Calculated properties

[RPBE] Li2AuAlAs2 [R3m], (11-20) surface, 6.4 Å film (remark: doubtful: it includes the strain energy of another functional's geometry): E_surf = 0.29 J/m^2
[PBE] zinc-blende GaN(110) surface, 4.8 Å film (remark: doubtful: it includes the strain energy of another functional's geometry): E_surf = 1.80 J/m^2